compound & space group & case & theory & remark & result \\
\hline
Rb2MoOCl5 & I4mm & - & OFR2 & - & hole mass (harmonic mean over directions) 2.398 m_e; largest spin moment on one atom 0.832 μB \\
AlInCdSe4 & I-4, tetragonal & - & PBEsol & - & hole mass (harmonic mean over directions) 0.297 m_e \\
ZnLiSeH & R-3m, rhombohedral & - & r²SCAN & - & hole mass (harmonic mean over directions) 0.543 m_e \\
NbGaPb2O6 & Fm-3m, cubic & - & MS0 & - & hole mass (harmonic mean over directions) 0.467 m_e \\
C6H18Si2Se & C2/c, monoclinic & - & r2SCAN+D3(BJ) & doubtful & hole mass (harmonic mean over directions) 6.407 m_e \\
Al5In2P7 & R3m, rhombohedral & lattice parameters set to Ga2Al5P7 values & r²SCAN & - & hole mass (harmonic mean over directions) 0.407 m_e \\
C3H12GaN & R3m, rhombohedral & - & PBEsol & - & hole mass (harmonic mean over directions) 1.832 m_e \\
Sr2ScTaO6 & P4/mmm & on the lattice of Ba2ScTaO6 & mBJ & doubtful & hole mass (harmonic mean over directions) 1.742 m_e \\
Ra4SrTe5 & R-3m & on the lattice of Ba4SrTe5 & PBEsol & - & hole mass (harmonic mean over directions) 0.428 m_e \\
wurtzstannite CdCu2GeS4 & - & -1.6% axial strain in the [001] direction & PBEsol & - & hole mass (harmonic mean over directions) 0.338 m_e; energy relative to the unstrained cell 1.943 meV/atom; uniaxial stress, positive in tension -1.924 GPa \\
Sn3MgO4 & P4mm, tetragonal & - & N12 & - & hole mass (harmonic mean over directions) 1.556 m_e \\
AlInCu2O4 & P2/m, monoclinic & - & LDA & - & hole mass (harmonic mean over directions) 1.100 m_e \\
PbAg2SiO4 & I-4, tetragonal & - & PBEsol & - & hole mass (harmonic mean over directions) 1.386 m_e \\
C12H4F4Cl2Se2 & P-1, triclinic & -0.5% axial strain in the [010] direction & r2SCAN+D3(BJ) & doubtful & hole mass (harmonic mean over directions) 1.031 m_e \\
C6H6In2F2O4 & P-1, triclinic & - & r2SCAN+D3(BJ)-ATM & doubtful & hole mass (harmonic mean over directions) 3.516 m_e \\
ZnAg2Cl4 & Ama2, orthorhombic & - & PBEsol & - & hole mass (harmonic mean over directions) 2.363 m_e; energy relative to the I-4 order 33.39 meV/atom \\